Simulation summary

rev-vdW-DF2 gives the reaction Ni(tmeda)Cl2* → Ni(tmeda)Cl* + Cl* on Ni/Si-terminated NiSi(111) precovered with 3.9 I per nm² (1.54 nm² cell, tmeda: tetramethylethylenediamine) (remark: this method missed its lab check on clean surfaces' barriers; any barrier to entering the layer is left out) an apparent activation energy relative to the gas-phase reactant of -1.20 eV.
PBEsol on HSE06 geometries gives the complex formed by silicon substituting for gallium and titanium substituting for gallium (Si_Ga–Ti_Ga) in monoclinic gallium oxide (charge +1, spin 1/2, on the Ga site with 4 O at a mean 1.84 Å and the Ga site with 6 O at a mean 2.00 Å, about Cs symmetry, nucleus: O with 1 Si at 1.65 Å and 1 Ti at 2.08 Å, 2.08 Å from the atom with the most spin) an isotropic ¹⁷O hyperfine constant A_iso of -2.06 MHz, an anisotropic ¹⁷O hyperfine coupling constant b (A∥ = a + 2b) of -0.20 MHz, a ¹⁷O nuclear quadrupole coupling e²Qq/h of -3.29 MHz and a Voronoi atomic spin population ρ of 0.000 electrons.
PBEsol on r2SCAN geometries gives an extra Ta atom in organosilicate glass (SiCOH) with CH2 as a quarter of its bridges (Fermi level at mid-gap) (remark: not checked against measurements; the glass is a bond-switching model; no lower charge was tried) a thermodynamically stable charge state of 1 e.
PBE0-D3(BJ)//ωB97X-D3(BJ) predicts that the gas-phase dissociative ionization e⁻ + HfCl3(hmds) → HfCl2(hmds)⁺ (rearranged) + Cl + 2 e⁻ (hmds: bis(trimethylsilyl)amido) (remark: not checked against measurements) has a thermochemical onset at 0 K of 10.57 eV.
r2SCAN predicts that an In atom (bonded to 5 O; 2.64 Å from the defect) at interstitial H (charge +1; as a hydroxyl; nearest metals Zn at 2.4 Å, In at 2.6 Å, Zn at 2.7 Å, In at 2.7 Å and In at 2.8 Å) in amorphous indium-zinc oxide (5:1 In:Zn) (remark: not checked against measurements; a learned potential made the glass; without the cell's charged background, about 0.2 eV higher per unit of positive charge; with the core hole its sign may differ) has an initial-state contribution to the In 1s binding energy shift from the average over In atoms in the defect-free film of 0.21 eV and an initial-state In 1s core-level binding energy shift relative to the same atom in the defect-free structure of 0.33 eV.
r2SCAN+rVV10 on rev-vdW-DF2 geometries predicts that an ordered monolayer of the carboxylic acid C7HF5O2 (R-COOH → RCOO* + H*, R = pentafluorophenyl, H* on a surface anion) on bare (10-10) surface of GaN (coverage 4.06 molecules nm⁻², 2 per surface cell) (remark: this kind of calculation missed its lab check; such changes were mostly too negative) has a Φ_coated − Φ_uncoated (step in E_vac at zero band bending) of 0.44 eV.
RPBE//r2SCAN+rVV10 gives the reaction H* + H* → H2(g) (recombinative desorption) at two bonded surface atoms (Ga-H and As-H) on otherwise clean (110) surface of GaAs subjected to −3.0% strain in the surface plane (lateral cell area of 1.27 nm²) (remark: not checked against measurements) a reaction energy to the separated products of -0.25 eV, an E_rxn, adsorbed final state, no desorption of -0.17 eV and a desorption energy of the volatile product of -0.08 eV.
r2SCAN gives Pt on Al's site in Ni2Al3 (P-3m1) (the lowest of the inequivalent sites) (remark: not checked against measurements) a dissolution energy of Pt with elemental bulk Pt and Al as reference states of 0.57 eV.
r2SCAN gives tungsten diffusing by the vacancy mechanism in RhSi (rhodium silicide) (Pnma, no. 62) (Rh-substitutional, in a pair with V_Rh, axes chosen so that c > a > b) (remark: not checked against measurements) an impurity–vacancy binding energy (positive if attractive) of 0.25 eV.
r2SCAN+rVV10 predicts that the band of the C-C stretch of CH bonded to two C and Co (mixed with the bend of CH bonded to two C and Co; the higher in wavenumber of 2 such; 2 modes per cell) at the reacting site after the step CoCp(CO)2 → Co(C5H5)(CO)* + CO* on bare Mo(110) (1.1 nm² cell) (remark: not checked against measurements; the product may have lower forms) has an IR intensity per cell with the field normal to the surface of 0.6 km/mol.
HSE06 ΔSCF on r2SCAN+rVV10 geometries gives a C atom (in a molecule with no bond to the surface; bonded to H, N and 2 C; one of 2 alike) of intact adsorbed SiH3(NiPr2) on amorphous Al2O3 with a surface OH density of 7.2 nm⁻² (adsorbed at an areal density of 0.90/nm²) (remark: not checked against measurements; one small patch, and a learned potential made the glass; the surface is metastable, as it has a lower form) a core-level C 1s binding-energy shift (relative to C bonded to H, N and 2 C in gaseous SiH3(NiPr2)) of -0.43 eV.
r2SCAN gives an O atom (bonded to 2 Ga and 2 Zn at 1.93 to 2.15 Å) in amorphous In-Ga-Zn oxide (In:Ga:Zn = 1:2:1) (defect-free, quenched sample 7) (remark: such values missed their lab check; a learned potential made the glass) a ¹⁷O quadrupole coupling constant (C_Q) of -4.20 MHz and an asymmetry parameter of the nuclear quadrupole interaction of 0.21.
r2SCAN on HSE06 geometries gives the complex formed by tantalum substituting for zirconium and yttrium substituting for zirconium (Ta_Zr–Y_Zr) in m-zirconia (charge -1, spin 1/2, about C1 symmetry, nucleus: Zr with 7 O at 2.07 to 2.26 Å, 3.46 Å from the atom with the most spin) (remark: hardly checked against measurements for such a metal; the isotropic part lacks core polarization; in a test radical the isotropic part was over 25% off the all-electron value) an anisotropic component (A∥ − A_iso)/2 of the ⁹¹Zr hyperfine tensor of -0.80 MHz.
one-shot HSE06 on r2SCAN+rVV10 orbitals and geometries gives a substrate-free ZrO2 film with a thickness of 6 cation layers, cut parallel to the (100) plane of the polar Pca21 crystal (polar along c, 1×2 lateral cell, bare faces, 1 Mg for Zr with 1 O vacancy per 51 Å², dopants in the innermost layers) (remark: not checked against measurements; the doped film is only metastable; includes a rearrangement of a face) an energy of solution of Mg from B1 MgO, releasing monoclinic ZrO2 of 1.458 eV per Mg.
r2SCAN on r2SCAN+rVV10 geometries predicts that the reaction Ge-Ge + H2 → Ge-H + H-Ge of one molecule with one Ge-Ge bond in amorphous GeSe (at one 2.55 Å bond picked as typical, with the attacked Ge bonded to 2 Se and 2 Ge, and the leaving Ge to 3 Se and 1 Ge at angles of 105°, 115° and 132° to the bond) (remark: barely checked against measurements; a learned potential made the glass; other bonds change too; probably about 0.2 eV too low, to judge by coupled cluster on molecules; includes a lasting rearrangement of the glass; a higher saddle may lie on the way) has an energy of the activated complex relative to the free gas and the bare glass of 1.68 eV.
PBEsol on rescaled r2SCAN geometries gives a free-standing [110] NW (diameter 0.81 nm) of Mo3Al (Pm-3n, no. 223) (modeled as a periodic Al6Mo18 cell of 24 atoms) (remark: functionals differ widely on its moments; its moments gain little, and may vanish with more k-points) a N(EF) of 0.966 states/(eV atom).
transition-state theory with Eckart tunneling on ωB97M-V//ωB97X-D3(BJ) gives the gas-phase oxidative addition MoHCp(CO)2 + H2O → MoH2Cp(OH)(CO)2 (remark: this method missed its lab check on rates; may be far slower at low pressure) a log₁₀ of the second-order rate constant (cm³ molecule⁻¹ s⁻¹) in the infinite-pressure limit at 100 °C of -18.1, a log₁₀ of the second-order rate constant (cm³ molecule⁻¹ s⁻¹) in the infinite-pressure limit at 200 °C of -17.2, a log₁₀ of the second-order rate constant (cm³ molecule⁻¹ s⁻¹) in the infinite-pressure limit at 300 °C of -16.6 and a log₁₀ of the second-order rate constant (cm³ molecule⁻¹ s⁻¹) in the infinite-pressure limit at 400 °C of -16.1.
r2SCAN gives an O atom (bonded to 3 Ga; 3.56 Å from the defect) at an O vacancy with one H 3.7 Å away (charge -1; as H on metal; the missing O was bonded to 1 In, 1 Ga and 2 Zn; the metals nearest to the vacant site are Ga at 1.2 Å, Ga at 1.7 Å, Ga at 2.8 Å, Zn at 3.0 Å and In at 3.3 Å) in InGaZnO4 quenched into the amorphous state at 3 K ps⁻¹ (remark: such values missed their lab check; a learned potential made the glass; it may ionize in a larger cell; metals trap two of the electrons, and in HSE06 such forms are almost never as stable as charge +1) a ¹⁷O quadrupole coupling constant (C_Q) of 3.69 MHz and an asymmetry parameter of the nuclear quadrupole interaction of 0.84.
r2SCAN-D4//ωB97X-D3(BJ) predicts that the gas-phase oxidative addition TaHCp2 + Cl2 → TaHCp2Cl2 (remark: the same calculation in ωB97M-V missed its lab check on transition metals' reaction enthalpies; strong spin-orbit coupling is left out) has a heat of reaction ΔH at 298 K of -456.7 kJ mol⁻¹.
RPBE ΔSCF on r2SCAN+rVV10 geometries gives a Ti atom (in C4H12N2Ti; bonded to 2 N, and to 3 Ir of the surface) of the adsorbed product of the step Ti(NMe2)3* → Ti(NMe2)2* + NMe2* (earlier: Ti(NMe2)4 dissociates at its bond to NMe2) on clean Ir(111) (adsorbed at an areal density of 0.98/nm²) (remark: its lab check passed, but had no case like this; its calibration, in a metal, may not carry over; the product may have lower forms; less sure for a transition metal in a compound) a Ti 2p3/2 core-level binding energy relative to EF (calibrated against one experimental peak) of 454.54 eV.
LAK on r2SCAN geometries predicts that an H atom (neighbours Zn at 1.69 Å (which has 3 O), Zn at 1.72 Å (3 O); nearest O at 2.87 and 2.95 Å) at an O vacancy holding one H (charge +1; as H on metal; the missing O was bonded to 1 In and 3 Zn; nearest metals Zn at 2.0 Å, Zn at 2.2 Å, In at 2.6 Å, Zn at 2.7 Å and Zn at 3.2 Å) in amorphous In-Zn oxide (In:Zn = 1:5) (remark: such values missed their lab check, which had only other elements; a learned potential made the glass) has an electric quadrupole coupling constant C_Q of the ²H nucleus of 0.050 MHz and an asymmetry parameter of the nuclear quadrupole interaction of 0.58.
r2SCAN+rVV10 on rescaled rev-vdW-DF2 geometries gives S in place of one Si atom 2.6 Å below the Si/Ti-terminated Ti5Si3(0001) surface (remark: the same calculation in rev-vdW-DF2 missed its lab check on pure metals; the slab may have a lower magnetic state; reference state: not fully relaxed) an energy change on moving the impurity to this site from an equivalent site 5.1 Å below the surface of 0.00 eV.
r2SCAN-D4/SMD//B3LYP-D4 gives the aqueous oxidation of the Si-H bond of SiH(SiH3)(OH)-H (a cluster model of silicon) by H2O2 (3 further explicit waters, etchant at 1 mol/L, multistep oxidation) (remark: this method missed its lab check) a relative Gibbs energy of the pre-reactive complex (25 °C, separated reactants as zero) of 17.8 kJ mol⁻¹, a relative Gibbs energy of the intermediate adduct (25 °C, separated reactants taken as zero) of 57.4 kJ mol⁻¹, a G_rel of TS2 (H–O formation + Si–H scission + O–O scission + H transfer, 25 °C, zero at isolated reactants) of 68.6 kJ mol⁻¹ and a G(product complex) − G(separated reactants) at 25 °C of -429.4 kJ mol⁻¹.
r2SCAN+rVV10 on rescaled PBEsol geometries predicts that the [011]-oriented step edge on the (100) face of Co (cobalt) (Fm-3m, no. 225) (non-reconstructed (7 -1 1) vicinal slab, 1 ML step height, 8.6 Å terrace width) (remark: this method missed its lab check) has a formation energy per step-edge period of 360 meV and an E_step per unit length of 145.3 meV/Å.
G0W0@ωB97X-D3(BJ)//ωB97X-D3(BJ) gives gaseous Rh(acac)(C2H4)2 (name: (acetylacetonato)bis(ethylene)rhodium) (remark: not checked against measurements) a binding energy of the occupied level numbered 25 from the HOMO, degenerate sets counted once of 19.0 eV, a binding energy of the occupied level numbered 26 from the HOMO, degenerate sets counted once of 19.2 eV, a binding energy of the occupied level numbered 27 from the HOMO, degenerate sets counted once of 19.4 eV, a binding energy of the occupied level numbered 28 from the HOMO, degenerate sets counted once of 22.5 eV, a binding energy of the occupied level numbered 29 from the HOMO, degenerate sets counted once of 23.9 eV and a binding energy of the occupied level numbered 30 from the HOMO, degenerate sets counted once of 24.5 eV.
r2SCAN gives Ni at the Mo(110)/TiN(001) coincidence interface (interfacial solute density of one atom per 0.84 nm², 12:10 surface cells in coincidence at 26.2°, TiN side strained by -1.9% and -4.1%) (remark: this method missed its lab check; an idealized interface, with no sites tried inside the TiN; the fracture surfaces are metastable) a solute-induced change in the work of separation per solute atom in the Rice-Wang model, solute on the Mo side after fracture (negative = embrittling) of -0.42 eV and a segregation-induced change in ideal work of fracture per unit area, solute ending up on the Mo fracture surface of -0.08 J m-2.
HSE06 ΔSCF on r2SCAN+rVV10 geometries predicts that an O atom (in CH4GaO; bonded to H and Ga; accepting an H bond from O) of the adsorbed product of the step O-GaMe2* + H2O → O-GaMe(OH)* + CH4 (earlier: GaMe3 binds at O-H and loses Me as CH4) on hydroxylated bixbyite In2O3(111) substrate with 3.4 × 10¹⁴ bridging OH groups/cm² (adsorbed at an areal density of 0.56/nm²) (remark: not checked against measurements; the product may have lower forms) has an oxygen 1s core-electron binding energy shift (ΔCEBE) from O bonded to 2 H in gaseous H2O of -3.86 eV.
RPBE ΔSCF on r2SCAN+rVV10 geometries gives a surface Rh atom (bonded to 9 Rh, and to Cu of the adsorbate; level with the adsorbate-free surface's top heavy atom; one of 3 alike) beside the adsorbed product of the step Cu(acac)2 → Cu(acac)* + acac* on clean Rh(111) (adsorbed at an areal density of 1.01/nm²) (remark: its lab check passed, but had no case like this; the product may have lower forms) a Rh 3d5/2 core-level binding energy relative to EF (calibrated against one experimental peak) of 306.88 eV and a Rh 3d5/2 BE shift from the substrate signal of -0.34 eV.
B3LYP-D4/C-PCM gives the second TS of NH3-promoted hydrolytic Si–Ge bond scission in aqueous Si(OH)3-GeH3 (a molecular model of SiGe) (3 further explicit waters, etchant at 1 mol/L, associative path; at this point: H transfer) a Si-Ge bond distance (bond to the leaving group) of 2.410 angstrom and a magnitude of the imaginary frequency ν‡ of 566 cm^-1.
binary-encounter-Bethe (BEB) theory on G0W0 levels//ωB97X-D3(BJ) predicts that gaseous Se2 (name: diselenium) (remark: not checked against measurements) has a Maxwellian-averaged ionization rate coefficient at an electron temperature of 2 eV of 5.2e-16 m³/s, a Maxwellian-averaged ionization rate coefficient at an electron temperature of 3 eV of 3.5e-15 m³/s, a Maxwellian-averaged ionization rate coefficient at an electron temperature of 5 eV of 1.9e-14 m³/s and a Maxwellian-averaged ionization rate coefficient at an electron temperature of 10 eV of 8.1e-14 m³/s.
r2SCAN+rVV10 predicts that a shorted capacitor of polar (Pca21) Hf0.5Zr0.5O2 (001) between Ti-ended TiN(111) electrodes (8 cation planes thick, ordered alloy, rock-salt TiN strained to fit the film, abrupt single-domain model, polarization counted from cubic fluorite, with 1/2 O added and 1/2 H added for each outermost cation at its top interface, polarized toward the top interface, planes counted from the interface that the polarization points away from) (remark: not checked against measurements) has a polar cation–anion off-centring along the film normal in cation layer 2 of 0.28 angstrom, a polar cation–anion off-centring along the film normal in cation layer 3 of 0.29 angstrom, a polar cation–anion off-centring along the film normal in cation layer 4 of 0.29 angstrom, a polar cation–anion off-centring along the film normal in cation layer 5 of 0.30 angstrom, a polar cation–anion off-centring along the film normal in cation layer 6 of 0.30 angstrom and a polar cation–anion off-centring along the film normal in cation layer 7 of 0.31 angstrom.
HSE06 predicts that the complex formed by substitutional nitrogen and substitutional sulfur (N_Si–S_Si) in Si (silicon) (charge 0, spin 1/2, about C3v symmetry, nucleus: Si with 4 Si at 2.35 to 2.36 Å, 3.84 Å from the atom with the most spin, mean of 3 alike) (remark: the cell is far too small for this state; sensitive to the k-mesh; the isotropic part lacks core polarization) has a Si-29 contact hyperfine constant of -12.6 MHz and a ²⁹Si dipolar hyperfine coupling T (A∥ = a_iso + 2T) of -0.51 MHz.